With r2SCAN, we obtain for BiLa$_{3}$O$_{6}$ (I2$_{1}$3) a magnetic moment per atom of 0.00 μB per atom.

With r2SCAN, we obtain for Au$_{6}$Se$_{5}$Tl$_{4}$ (P$\bar{6}$2c) a magnetic moment per atom of 0.00 μB per atom.

With HSE06, we obtain for Cd3O2S (Cc) a magnetic moment per atom of 0.00 μB per atom.

Calculations on PaZr$_{2}$ (P$\bar{6}$m2) with r2SCAN+rVV10 yield a magnetic moment per atom of 0.25 μB per atom.

With r2SCAN0, we obtain for NaO$_{3}$P (P$\bar{1}$) a magnetic moment per atom of 0.00 μB per atom.

With HSE06, we obtain for monoclinic Li$_{2}$O$_{3}$Zr (C2/c) a magnetic moment per atom of 0.00 μB per atom.

Calculations on Sb$_{4}$Sc$_{5}$Se (I4/m) with r2SCAN+rVV10 yield a magnetic moment per atom of 0.00 μB per atom.

Calculations on post-perovskite IrNaO$_{3}$ with PBEsol yield a magnetic moment per atom of 0.00 μB per atom.